Computed values

crystal; symmetry; case; method; remark; result
Ta9Zn2Pd25; Immm; middle pair; DFT-r2SCAN; -; minimum Zn–Zn separation 3.879 Å
SrMg2InGe (100); I4mm, No. 107; d_slab = 6.8 Å; DFT-HSE06; doubtful: it includes the strain energy of another functional's geometry; surface energy σ 0.87 J/m2